Calculated properties

Hf4Cr3C2N5 (space group R3m), S substituting for N (site 1 of 5), 20% S; r2SCAN+rVV10; DOS near E_F (about ±0.4 eV) 0.398 states/eV per atom; spin polarization near the Fermi level 31.33 %; net μ_spin per cell 7.702 μ_B; largest on-site spin moment 2.594 μ_B
Pd3NaGe2 (space group Imma, no. 74), Ag incorporated on the Pd sublattice (site 2 of 2), 1 of 18 replaced; HSE06; DOS near E_F (about ±0.4 eV) 0.162 states/eV per atom
Y8As3Te4Se (space group R-3m, no. 166), neutral missing Te atom (site 2 of 2), calculated in a cell of 32 atoms; LDA; DOS near E_F (about ±0.4 eV) 0.431 states/eV per atom
Nb4BaO6 (space group P4/mmm, no. 123), Pb incorporated on the Nb sublattice (5-fold site), 1 of 16 replaced; LDA; DOS near E_F (about ±0.4 eV) 0.257 states/eV per atom
Ni2La2O5 (space group P42/m, no. 84); HISS+SOC; m_e* 1.42 m₀
SnCa2O4 (space group Pbam, no. 55), Te incorporated on the Ca sublattice, 1 of 8 replaced; r2SCAN+rVV10; ΔE_sub 6.89 eV
ordered Mg0.4Cd0.6S0.8Se0.2 (space group Imm2, no. 44); r2SCAN+rVV10; calculated min. direct gap 2.075 eV
Ir7Ti (space group Fm-3m, no. 225), Au incorporated on the Ir sublattice (next to 10 Ir and 2 Ti), 1 of 28 replaced; LDA; DOS near E_F (about ±0.4 eV) 0.769 states/eV per atom
ordered Mg0.875Zn0.125O (space group P4/mmm, no. 123); HSE06; calculated largest energy gap near the Fermi level 4.827 eV; calculated gap between the highest occupied and lowest unoccupied levels 4.827 eV
Sn2Ge3Si7 (space group Pm, no. 6), C incorporated on the Ge sublattice (site 2 of 3), 1 of 6 replaced; HSE06 (remark: doubtful: it includes the strain energy of another functional's geometry); ΔE_sub 2.08 eV
CaO2 (space group C2/c, no. 15), Y incorporated on the Ca sublattice, 12.5% Y doping; r²SCAN; lattice parameter along the a axis 7.175 Å; b lattice parameter 3.544 Å; lattice parameter c 6.718 Å; mean dopant-site bond length (CN = 8) 2.359 Å; ΔV_atom/V_atom 0.366 %
Bi2CuTi4 (101) (space group I4/mcm, no. 140), 8.7 Å thick film; r²SCAN; DOS near E_F (about ±0.2 eV) 1.186 states/eV per atom